Calculated properties

compound	symmetry	system	functional	remark	result
Er5Pt3	I4/mcm, #140	-	r2SCAN	4f moments left out	largest atomic moment 0.12 μB; magnetisation 0.09 T; size of the spin polarisation at Fermi level 11 %; lead of parallel spins over the best other order 16 meV per magnetic atom
Y2ThTe3 (001)	Immm, #71	-	r2SCAN+rVV10	-	surface energy 0.52 J/m2
20-µm-thick zinc-blende BP drift layer with a doping concentration of 4×10¹⁵ cm⁻³	-	-	VASP (PBE)	an upper limit	log10 of the tunnelling current at breakdown -20 A/cm²
beta-AuSe	-	-	r2SCAN+rVV10	-	density 9.78 g/cm³; energy above competing phases -55 meV/atom; cohesive energy 3.35 eV/atom; states at Fermi level 0.04 per eV per atom
solid solution of 38 mol% GaAs in GaP, Be-doped at a level of 10^17.6 cm⁻³, grown under hydrogen (10^−1 bar, 720 °C, anion share 1) and thermally annealed at 550 °C	-	-	VASP (PBEsol)	-	log10 of the holes per cm³ 17.54; acceptor level 0.0320 eV; supersaturation -0.659 eV
ZnIr2Se4	Fd-3m, #227	-	PBEsol	-	volume 20.4 Å³/atom
Mn3GaAl5Ge	Cmcm, #63	-	r2SCAN	the magnetic order is undecided	magnetic moment 0.26 μB/atom
ScW2B6	P6/mmm, #191	hydrogen at an interstitial site	r2SCAN	-	binding energy of one added H atom -2.22 eV; volume that one added H atom takes up 3.9 Å³; change of the cell's net moment with one H atom added 0.00 μB